Computed values

formula; space group; case; functional; result
SrGa2B2O7; Cmcm; -; r²SCAN; "pressure coefficient of the highest-frequency mode 4.1 cm-1/GPa; mode Grüneisen parameter γ(ω_max) 0.26; lowest mode gamma of vibrations at 50 cm-1 or higher -1.1; B_0 89 GPa"
Zn2InPN4; Pmn21; at 300 K; r²SCAN; "lattice contribution to the thermal conductivity parallel to a 31 W/(m·K); κ_L along b 24 W/(m·K); κ_L along c 31 W/(m·K)"
Ca3C3Se; P-6m2, #187; -; r²SCAN; "phonon frequency ω of the mode with the highest Raman intensity 175 cm⁻¹; percent area of the most intense Raman band 47; Raman efficiency (strongest line) 720 ×10⁻⁹ per cm per sr; spectrally integrated Raman efficiency (all bands) 1500 ×10⁻⁹ per cm per sr; directionally averaged high-frequency permittivity 5.21"
ordered SiSe1.5S0.5; Cm, #8; -; r2SCAN+rVV10 and r2SCAN; average ħω_LO 56 meV